Calculated properties

At the r2SCAN+rVV10 level, SnCd14Te16 in Cm, monoclinic (anion: Te) shows a ΔE_hydrolysis (to H2Te) of 0.77 eV per H₂O.
At the optB86b-vdW level, AlGaTe2 in P63mc, hexagonal (anion: Te) shows a ΔE_hydrolysis (to H2Te) of -1.12 eV per H₂O.